According to HISS, Al_N in 2H-aluminum nitride (spin state with total moment 3 μB for defect charge +1 and 2 μB for defect charge 0) has a ΔQ in the one-dimensional configuration coordinate diagram (+1/0) of 1.99 amu^½ Å and a largest atomic displacement between the +1 and 0 charge states of 0.26 angstrom.
At the DD-r2SCAN level, W_i in α-alumina [R-3c, no. 167] (spin state with total moment 1 μB for defect charge -1 and 0 μB for defect charge -2) (remark: one charge is never the lowest (negative U)) shows a ΔQ in the one-dimensional configuration coordinate diagram (-1/-2) of 1.29 amu^½ Å and a largest atomic displacement between the -1 and -2 charge states of 0.10 angstrom.
At the DFT-r2SCAN level, the (As_Si + Pt_Si) complex in diamond cubic silicon [Fd-3m, no. 227] (spin state with total moment 1 μB for defect charge 0 and 2 μB for defect charge -1) (remark: the spin is unsure; one charge would lose its carrier to a band) shows a ΔQ in the one-dimensional configuration coordinate diagram (0/-1) of 1.44 amu^½ Å and a largest atomic displacement between the 0 and -1 charge states of 0.08 angstrom.